Computed values

formula & symmetry & functional & result \\
\hline
tetragonal Ti2MnRh & P4/mmm, no. 123 & r2SCAN & energy of formation -0.58 eV/atom \\
monoclinic CsMgZnCl5 & C2/c, no. 15 & r2SCAN+rVV10 & nearest neighbours (Zn–Cl) 2.27 Å; nearest neighbours (Mg–Cl) 2.39 Å; nearest neighbours (Cs–Cl) 3.30 Å \\
Ba3Fe2AlO9 & P-3m1 & HSE06 & calculated gap of one spin 2.43 eV \\
trigonal RbCrTeO6 & P312, no. 149 & r2SCAN & volume 15.8 Å³/atom \\